fluorinated monoclinic ZrO2(-111), with 18.0 F per nm², ligand transfer F* + AlCl(CH3)2 → Cl* + AlF(CH3)2, which hands Cl to a top Zr atom (originally bonded to 5 F and 3 O), 1.33 nm² cell | r²SCAN+rVV10 (remark: the starting site has a lower form; the surface is metastable, as it has a lower form) | Cl-Zr separation at the saddle point (bond formed in the reaction) 2.76 Å | Al-F separation at the saddle point (bond formed in the reaction) 1.75 Å | Al-Cl separation at the saddle point (bond broken in the reaction) 3.23 Å | F-Zr separation at the saddle point (bond broken in the reaction) 2.13 Å | lower bound on the barrier's imaginary frequency along the reaction coordinate at the transition state 60 cm⁻¹